First-principles data

r2SCAN+rVV10 run on C38H30S2 (space group P-1) finished: calculated least direct gap slope with log volume = 0.52 eV, hydrostatic bulk modulus = 11.2 GPa